Computed values

r²SCAN+rVV10 gives the reaction SiH3* + H* → SiH2* + H2(g) (elimination from an adsorbed fragment; the group's H leaves with the other site's H) at two neighbouring top atoms (C-SiH3 and C-H) on (0001̄) surface of 4H-SiC with H adsorbed on the remaining sites (simulation box cross-sectional area: 0.98 nm2) (remark: charges from the smooth valence density) a QTAIM charge on the reacting C atom at the transition state of -2.51 e and a QTAIM charge on the reacting Si atom at the transition state of 2.63 e.

r²SCAN+rVV10 predicts that the etch step CH3Cl(g) → CH3 (on 3 Ru) + Cl (on 3 Ru) (CH3Cl breaking its C-Cl bond) on bare Ru(0001) (1.01 nm² cell) has a net Bader charge on the reacting C atom at the saddle point of -0.09 e and a net Bader charge on the reacting Cl atom at the saddle point of -0.29 e.

r²SCAN+rVV10 predicts that the reaction [C5H12O2Si]H* + RuO4 → [C5H12O2Si]ORuO2(OH)* at a full inhibitor layer of trimethoxy(propyl)silane (bound by Si(nPr)(OMe)3 + H* → SiC5H13O2* + CH4O; 2.8 per nm²) on a-SiO₂ with an OH site density of 4.1 sites/nm² (1.45 nm² of surface per supercell) (remark: an unconfirmed saddle; one patch of a glass that a learned potential made; the slab has a lower form) has a Bader partial charge on the reacting C atom in the transition-state structure of -0.07 e and a Bader partial charge on the reacting H atom in the transition-state structure of 0.40 e.

r²SCAN+rVV10 gives the reaction Hf(OiPr)4 → C12H27HfO4* + H* (by C-H scission; Hf(OiPr)4 = tetraisopropoxohafnium) at a full inhibitor layer of aniline (bound by aniline → C6H6N* + ½ H2; 5.4 per nm²) on bare Cu(111) (1.48 nm² cell) (remark: a surface atom is drawn up, over an unknown barrier; an unconfirmed saddle; the inhibitors move aside, over an unknown barrier) a Bader partial charge on the reacting C atom in the transition-state structure of 0.84 e and a Bader partial charge on the reacting H atom in the transition-state structure of -0.48 e.